[DFT-PBEsol] F4 Pd1 Zn1 (space group I-4) (remark: without LO-TO splitting): highest phonon wavenumber at q = 0 (without LO–TO splitting) = 552 cm-1
[r2SCAN+SOC] Cd1 In2 N8 P2 Zn3 (space group P1): formation enthalpy = -0.38 eV per atom
[DFT-r2SCAN] PbGe3C2 (space group P3m1), at 5 GPa (remark: without LO-TO splitting): highest phonon wavenumber at q = 0 (without LO–TO splitting) = 695 cm-1
[DFT-r2SCAN] Al4 Ni1 Rh1 Ru2 (space group Pmm2), -3% [100] uniaxial strain: strain energy = 11.03 meV/atom, stress along the uniaxial loading direction (positive for tension) = -9.253 GPa